Simulation summary

MoSi2 [I4/mmm], Fe migration by the interstitial mechanism by PBEsol on r2SCAN geometries (remark: not checked against measurements; may not be converged with the cell's size) => solution energy at the highest saddle point, relative to bulk Fe 5.93 eV
titanium diboride (TiB₂) [P6/mmm], interstitial platinum diffusion by PBEsol on r2SCAN geometries (remark: not checked against measurements; may not be converged with the cell's size) => solution energy at the highest saddle point, relative to bulk Pt 12.03 eV
ZrB2 [P6/mmm], Sb migration by the interstitial mechanism by RPBE on r2SCAN geometries (remark: not checked against measurements; may not be converged with the cell's size) => solution energy at the highest saddle point, relative to bulk Sb 15.53 eV
tantalum nitride (TaN) [P-62m], interstitial silicon diffusion by RPBE on r2SCAN geometries (remark: not checked against measurements; may not be converged with the cell's size; a lower path may be missing) => solution energy at the highest saddle point, relative to bulk Si 9.43 eV
hafnium (Hf) [P6₃/mmc], interstitial iron diffusion by DFT-r2SCAN (remark: not checked against measurements) => solution energy at the highest saddle point, relative to bulk Fe 2.21 eV